amorphous silicon-carbon (60 at.% Si and 40 at.% C, ρ = 2.468 g/cm³) was studied in r2SCAN+rVV10 (remark: a learned potential made the glass; this method failed its lab check; its conductivities tend to be low), where its thermal conductivity (Allen-Feldman, 100 K) equals 0.413 W/(m·K), its thermal conductivity (Allen-Feldman, 150 K) equals 0.625 W/(m·K), its thermal conductivity (Allen-Feldman, 200 K) equals 0.766 W/(m·K), its thermal conductivity (Allen-Feldman, 250 K) equals 0.858 W/(m·K), its thermal conductivity (Allen-Feldman, 400 K) equals 0.991 W/(m·K) and its thermal conductivity (Allen-Feldman, 500 K) equals 1.03 W/(m·K).
Within r2SCAN+rVV10, amorphous Ta₀.₅₂Ti₀.₄₈O₂.₂₆ (remark: a learned potential made the glass; this method failed its lab check; its conductivities tend to be low) is found to have a thermal conductivity (Allen-Feldman, 100 K) of 0.382 W/(m·K), a thermal conductivity (Allen-Feldman, 150 K) of 0.540 W/(m·K), a thermal conductivity (Allen-Feldman, 200 K) of 0.656 W/(m·K), a thermal conductivity (Allen-Feldman, 250 K) of 0.742 W/(m·K), a thermal conductivity (Allen-Feldman, 400 K) of 0.888 W/(m·K) and a thermal conductivity (Allen-Feldman, 500 K) of 0.937 W/(m·K).
Within r2SCAN+rVV10, amorphous Si–N (86 at.% Si and 14 at.% N, ρ = 2.344 g/cm³) (remark: a learned potential made the glass; this method failed its lab check; its conductivities tend to be low) is found to have a thermal conductivity (Allen-Feldman, 100 K) of 0.440 W/(m·K), a thermal conductivity (Allen-Feldman, 150 K) of 0.591 W/(m·K), a thermal conductivity (Allen-Feldman, 200 K) of 0.679 W/(m·K), a thermal conductivity (Allen-Feldman, 250 K) of 0.732 W/(m·K), a thermal conductivity (Allen-Feldman, 400 K) of 0.801 W/(m·K) and a thermal conductivity (Allen-Feldman, 500 K) of 0.820 W/(m·K).
Within r2SCAN+rVV10, amorphous Sn₀.₅₉In₀.₄₁O₁.₇₉ (remark: a learned potential made the glass; this method failed its lab check; its conductivities tend to be low) is found to have a thermal conductivity (Allen-Feldman, 100 K) of 0.433 W/(m·K), a thermal conductivity (Allen-Feldman, 150 K) of 0.572 W/(m·K), a thermal conductivity (Allen-Feldman, 200 K) of 0.670 W/(m·K), a thermal conductivity (Allen-Feldman, 250 K) of 0.738 W/(m·K), a thermal conductivity (Allen-Feldman, 400 K) of 0.845 W/(m·K) and a thermal conductivity (Allen-Feldman, 500 K) of 0.876 W/(m·K).
Within r2SCAN+rVV10, amorphous Sb57Te43 (remark: a learned potential made the glass; this method failed its lab check; its conductivities tend to be low) is found to have a thermal conductivity (Allen-Feldman, 100 K) of 0.158 W/(m·K), a thermal conductivity (Allen-Feldman, 150 K) of 0.164 W/(m·K), a thermal conductivity (Allen-Feldman, 200 K) of 0.167 W/(m·K), a thermal conductivity (Allen-Feldman, 250 K) of 0.168 W/(m·K), a thermal conductivity (Allen-Feldman, 400 K) of 0.169 W/(m·K) and a thermal conductivity (Allen-Feldman, 500 K) of 0.170 W/(m·K).
Within r2SCAN+rVV10, amorphous Hf₀.₅Al₀.₃₇Ta₀.₁₃O₁.₈₈ (remark: a learned potential made the glass; this method failed its lab check; its conductivities tend to be low) is found to have a thermal conductivity (Allen-Feldman, 600 K) of 1.03 W/(m·K).
Within r2SCAN+rVV10, amorphous Si₀.₆₄Ge₀.₃₆O₂ (remark: a learned potential made the glass; this method failed its lab check; its conductivities tend to be low) is found to have a thermal conductivity (Allen-Feldman, 600 K) of 0.853 W/(m·K).
amorphous Si–C (67 at.% Si and 33 at.% C, ρ = 2.599 g/cm³) was studied in r2SCAN+rVV10 (remark: a learned potential made the glass; this method failed its lab check; its conductivities tend to be low), where its thermal conductivity (Allen-Feldman, 100 K) equals 0.432 W/(m·K), its thermal conductivity (Allen-Feldman, 150 K) equals 0.637 W/(m·K), its thermal conductivity (Allen-Feldman, 200 K) equals 0.766 W/(m·K), its thermal conductivity (Allen-Feldman, 250 K) equals 0.849 W/(m·K), its thermal conductivity (Allen-Feldman, 400 K) equals 0.965 W/(m·K) and its thermal conductivity (Allen-Feldman, 500 K) equals 0.998 W/(m·K).
amorphous CH (atomic ratio C:H = 60:40, ρ = 1.812 g/cm³) was studied in r2SCAN+rVV10 (remark: a learned potential made the glass; this method failed its lab check; its conductivities tend to be low), where its thermal conductivity (Allen-Feldman, 600 K) equals 1.40 W/(m·K).
amorphous Ge₀.₂₃Sb₀.₃₈S₀.₃₉ was studied in r2SCAN+rVV10 (remark: a learned potential made the glass; this method failed its lab check; its conductivities tend to be low), where its thermal conductivity (Allen-Feldman, 100 K) equals 0.153 W/(m·K), its thermal conductivity (Allen-Feldman, 150 K) equals 0.164 W/(m·K), its thermal conductivity (Allen-Feldman, 200 K) equals 0.169 W/(m·K), its thermal conductivity (Allen-Feldman, 250 K) equals 0.171 W/(m·K), its thermal conductivity (Allen-Feldman, 400 K) equals 0.174 W/(m·K) and its thermal conductivity (Allen-Feldman, 500 K) equals 0.175 W/(m·K).
Within r2SCAN+rVV10, amorphous La₀.₅Zr₀.₄Hf₀.₁O₁.₇₅ (remark: a learned potential made the glass; this method failed its lab check; its conductivities tend to be low) is found to have a thermal conductivity (Allen-Feldman, 600 K) of 0.908 W/(m·K).
amorphous AlLaBaOxNy (Al:La:Ba = 71:15:14, O:N = 68:32) was studied in r2SCAN+rVV10 (remark: a learned potential made the glass; this method failed its lab check; its conductivities tend to be low), where its thermal conductivity (Allen-Feldman, 100 K) equals 0.345 W/(m·K), its thermal conductivity (Allen-Feldman, 150 K) equals 0.515 W/(m·K), its thermal conductivity (Allen-Feldman, 200 K) equals 0.643 W/(m·K), its thermal conductivity (Allen-Feldman, 250 K) equals 0.735 W/(m·K), its thermal conductivity (Allen-Feldman, 400 K) equals 0.887 W/(m·K) and its thermal conductivity (Allen-Feldman, 500 K) equals 0.935 W/(m·K).
amorphous Si60K21Ca19 oxide was studied in r2SCAN+rVV10 (remark: a learned potential made the glass; the cells have voids; this method failed its lab check; its conductivities tend to be low), where its thermal conductivity (Allen-Feldman, 100 K) equals 0.384 W/(m·K), its thermal conductivity (Allen-Feldman, 150 K) equals 0.501 W/(m·K), its thermal conductivity (Allen-Feldman, 200 K) equals 0.576 W/(m·K), its thermal conductivity (Allen-Feldman, 250 K) equals 0.629 W/(m·K), its thermal conductivity (Allen-Feldman, 400 K) equals 0.721 W/(m·K) and its thermal conductivity (Allen-Feldman, 500 K) equals 0.755 W/(m·K).
Within r2SCAN+rVV10, amorphous In₀.₈₅Mg₀.₁₅O₁.₄₂₅ (remark: a learned potential made the glass; this method failed its lab check; its conductivities tend to be low) is found to have a thermal conductivity (Allen-Feldman, 600 K) of 0.867 W/(m·K).
amorphous Ta₀.₅₂Ba₀.₁₉Ti₀.₁₇Nb₀.₁₂O₂.₁₃ was studied in r2SCAN+rVV10 (remark: a learned potential made the glass; this method failed its lab check; its conductivities tend to be low), where its thermal conductivity (Allen-Feldman, 600 K) equals 0.737 W/(m·K).
amorphous Ti₀.₆₂Pb₀.₃₈O₁.₆₂ was studied in r2SCAN+rVV10 (remark: a learned potential made the glass; this method failed its lab check; its conductivities tend to be low), where its thermal conductivity (Allen-Feldman, 600 K) equals 0.788 W/(m·K).
amorphous LaHfSiOxNy (La:Hf:Si = 46:38:16, O:N = 94:6) was studied in r2SCAN+rVV10 (remark: a learned potential made the glass; this method failed its lab check; its conductivities tend to be low), where its thermal conductivity (Allen-Feldman, 600 K) equals 0.777 W/(m·K).
amorphous B₀.₆₉N₀.₃₁ (ρ = 2.935 g/cm³) was studied in r2SCAN+rVV10 (remark: a learned potential made the glass; this method failed its lab check; its conductivities tend to be low), where its thermal conductivity (Allen-Feldman, 600 K) equals 3.11 W/(m·K).
amorphous In₀.₄₁Zn₀.₄Hf₀.₁₉O₁.₃₉₅ was studied in r2SCAN+rVV10 (remark: a learned potential made the glass; this method failed its lab check; its conductivities tend to be low), where its thermal conductivity (Allen-Feldman, 100 K) equals 0.449 W/(m·K), its thermal conductivity (Allen-Feldman, 150 K) equals 0.590 W/(m·K), its thermal conductivity (Allen-Feldman, 200 K) equals 0.688 W/(m·K), its thermal conductivity (Allen-Feldman, 250 K) equals 0.754 W/(m·K), its thermal conductivity (Allen-Feldman, 400 K) equals 0.856 W/(m·K) and its thermal conductivity (Allen-Feldman, 500 K) equals 0.885 W/(m·K).
Within r2SCAN+rVV10, amorphous Ag₀.₂Ga₀.₁₉Ge₀.₂₇Se₀.₃₄ (remark: a learned potential made the glass; this method failed its lab check; its conductivities tend to be low) is found to have a thermal conductivity (Allen-Feldman, 600 K) of 0.257 W/(m·K).
amorphous Sn₀.₄₂Ga₀.₃₈Zn₀.₂O₁.₆₁ was studied in r2SCAN+rVV10 (remark: a learned potential made the glass; this method failed its lab check; its conductivities tend to be low), where its thermal conductivity (Allen-Feldman, 600 K) equals 0.953 W/(m·K).
Within r2SCAN+rVV10, amorphous La88Si12 oxynitride with 18% N (remark: a learned potential made the glass; this method failed its lab check; its conductivities tend to be low) is found to have a thermal conductivity (Allen-Feldman, 100 K) of 0.416 W/(m·K), a thermal conductivity (Allen-Feldman, 150 K) of 0.534 W/(m·K), a thermal conductivity (Allen-Feldman, 200 K) of 0.609 W/(m·K), a thermal conductivity (Allen-Feldman, 250 K) of 0.657 W/(m·K), a thermal conductivity (Allen-Feldman, 400 K) of 0.726 W/(m·K) and a thermal conductivity (Allen-Feldman, 500 K) of 0.745 W/(m·K).
Within r2SCAN+rVV10, amorphous Si-H (31 at.% H, balance Si, ρ = 1.891 g/cm³) (remark: a learned potential made the glass; this method failed its lab check; its conductivities tend to be low) is found to have a thermal conductivity (Allen-Feldman, 100 K) of 0.308 W/(m·K), a thermal conductivity (Allen-Feldman, 150 K) of 0.391 W/(m·K), a thermal conductivity (Allen-Feldman, 200 K) of 0.440 W/(m·K), a thermal conductivity (Allen-Feldman, 250 K) of 0.471 W/(m·K), a thermal conductivity (Allen-Feldman, 400 K) of 0.513 W/(m·K) and a thermal conductivity (Allen-Feldman, 500 K) of 0.525 W/(m·K).
Within r2SCAN+rVV10, amorphous In₀.₈₈Si₀.₀₆Sn₀.₀₆O₁.₅₆ (remark: a learned potential made the glass; this method failed its lab check; its conductivities tend to be low) is found to have a thermal conductivity (Allen-Feldman, 600 K) of 0.852 W/(m·K).
Within r2SCAN+rVV10, amorphous Ge15S50Se35 (remark: a learned potential made the glass; this method failed its lab check; its conductivities tend to be low) is found to have a thermal conductivity (Allen-Feldman, 100 K) of 0.118 W/(m·K), a thermal conductivity (Allen-Feldman, 150 K) of 0.125 W/(m·K), a thermal conductivity (Allen-Feldman, 200 K) of 0.129 W/(m·K), a thermal conductivity (Allen-Feldman, 250 K) of 0.131 W/(m·K), a thermal conductivity (Allen-Feldman, 400 K) of 0.133 W/(m·K) and a thermal conductivity (Allen-Feldman, 500 K) of 0.134 W/(m·K).
an amorphous solid of 57.7% PbO, 19.4% Bi2O3, 22.9% SiO2 by moles was studied in r2SCAN+rVV10 (remark: a learned potential made the glass; the cells have voids; this method failed its lab check; its conductivities tend to be low), where its thermal conductivity (Allen-Feldman, 100 K) equals 0.205 W/(m·K), its thermal conductivity (Allen-Feldman, 150 K) equals 0.256 W/(m·K), its thermal conductivity (Allen-Feldman, 200 K) equals 0.291 W/(m·K), its thermal conductivity (Allen-Feldman, 250 K) equals 0.315 W/(m·K), its thermal conductivity (Allen-Feldman, 400 K) equals 0.353 W/(m·K) and its thermal conductivity (Allen-Feldman, 500 K) equals 0.364 W/(m·K).
amorphous La₀.₃₇Sc₀.₂₄Ti₀.₂₃Zr₀.₁₆O₁.₆₉₅ was studied in r2SCAN+rVV10 (remark: a learned potential made the glass; this method failed its lab check; its conductivities tend to be low), where its thermal conductivity (Allen-Feldman, 600 K) equals 0.998 W/(m·K).
Within r2SCAN+rVV10, amorphous Sn₀.₃₁Zn₀.₃Si₀.₂₄Ga₀.₁₅O₁.₆₂₅ (remark: a learned potential made the glass; this method failed its lab check; its conductivities tend to be low) is found to have a thermal conductivity (Allen-Feldman, 600 K) of 0.781 W/(m·K).
Within r2SCAN+rVV10, amorphous As13Te56S31 (remark: a learned potential made the glass; this method failed its lab check; its conductivities tend to be low) is found to have a thermal conductivity (Allen-Feldman, 100 K) of 0.130 W/(m·K), a thermal conductivity (Allen-Feldman, 150 K) of 0.136 W/(m·K), a thermal conductivity (Allen-Feldman, 200 K) of 0.138 W/(m·K), a thermal conductivity (Allen-Feldman, 250 K) of 0.139 W/(m·K), a thermal conductivity (Allen-Feldman, 400 K) of 0.141 W/(m·K) and a thermal conductivity (Allen-Feldman, 500 K) of 0.141 W/(m·K).
Within r2SCAN+rVV10, amorphous Si₀.₆₂La₀.₃₈O₁.₈₁ (remark: a learned potential made the glass; this method failed its lab check; its conductivities tend to be low) is found to have a thermal conductivity (Allen-Feldman, 100 K) of 0.346 W/(m·K), a thermal conductivity (Allen-Feldman, 150 K) of 0.456 W/(m·K), a thermal conductivity (Allen-Feldman, 200 K) of 0.532 W/(m·K), a thermal conductivity (Allen-Feldman, 250 K) of 0.586 W/(m·K), a thermal conductivity (Allen-Feldman, 400 K) of 0.682 W/(m·K) and a thermal conductivity (Allen-Feldman, 500 K) of 0.716 W/(m·K).
Within r2SCAN+rVV10, amorphous Sn₀.₁₃Ge₀.₄₈Te₀.₂₃Se₀.₁₆ (remark: a learned potential made the glass; this method failed its lab check; its conductivities tend to be low) is found to have a thermal conductivity (Allen-Feldman, 600 K) of 0.199 W/(m·K).
amorphous HfSiOxNy (Hf:Si = 54:46, O:N = 50:50) was studied in r2SCAN+rVV10 (remark: a learned potential made the glass; this method failed its lab check; its conductivities tend to be low), where its thermal conductivity (Allen-Feldman, 100 K) equals 0.313 W/(m·K), its thermal conductivity (Allen-Feldman, 150 K) equals 0.441 W/(m·K), its thermal conductivity (Allen-Feldman, 200 K) equals 0.545 W/(m·K), its thermal conductivity (Allen-Feldman, 250 K) equals 0.626 W/(m·K), its thermal conductivity (Allen-Feldman, 400 K) equals 0.774 W/(m·K) and its thermal conductivity (Allen-Feldman, 500 K) equals 0.826 W/(m·K).